DFT results

According to PBEsol, chlorine impurity at the CSL Σ5 (310)[001] symmetric tilt boundary in fcc copper (one solute atom per 0.81 nm²) (remark: the same calculation in r2SCAN missed its lab check) has a segregation energy at the most stable site, relative to a substitutional site in bulk Cu (negative = favorable segregation) of -1.10 eV.